Calculated properties

At the DFT-r2SCAN level, a slab cut parallel to the (101) plane of CaFe2P2 (approximately 7 Å thick, with Sb on the outermost P sites) shows a near-Fermi-level density of states (DOS, window half-width ≈ 0.2 eV) of 0.609 states/eV per atom, a spin polarization near the Fermi level of 17.62 % and a maximum site-projected spin moment of 2.667 μB.

According to DFT-PBEsol, orthorhombic Ti2MoSi6 (No. 21) has a V/N of 14 Å³/atom.

At the DFT-r2SCAN level, orthorhombic TaNb2Al9 (001) (No. 71) (11.5-Å-thick slab) shows a mean distance to the closest neighbouring atom of 2.692 Å, a distance between the top and bottom atomic planes of the slab of 9.580 Å and a shortest interatomic contact of 2.658 Å.

According to DFT (LDA), monoclinic Ge4OS3 (No. 6) has a computed width of the largest electronic gap close to EF of 0.845 eV and a computed energy of the lowest unoccupied state relative to the highest occupied state of 0.845 eV.

At the DFT-PBE level, a zinc substitutional on gold in Heusler LuAu2In (1 out of 16) shows a substitution energy E_sub of 0.7 eV.

According to DFT-HSE06, scheelite-type ZrSiO4 (001) (13.3-Å-thick slab) has a conduction band minimum below the vacuum level of 2.8 eV.

At the optB88-vdW level, orthorhombic W2MoSi6 (No. 69) shows a near-Fermi-level density of states (DOS, window half-width ≈ 0.4 eV) of 0.129 states/eV per atom.

According to DFT-r2SCAN, a bromine substitutional on chlorine in zinc-blende CuCl (No. 216) (1 out of 16) has a substitution energy E_sub of 0.2 eV.